Computed values

Task: estimate the DFT (r2SCAN) result for Al substituting for Si at the coincidence interface of tetragonal WSi2(110) with Ta-terminated WC-type TaN(0001) (one solute atom per 0.71 nm², matched at 4:9 surface cells, rotated by 0.2°, TaN strained by 3.1% and 2.3%) (remark: not checked against measurements; an idealized interface, with no sites tried inside the TaN; the host has moments that may be an artifact; the conductor would break within itself first).
Answer: E_seg,FS (substitutional site in bulk WSi2, solute on the WSi2 fracture surface, negative if favourable) -0.10 eV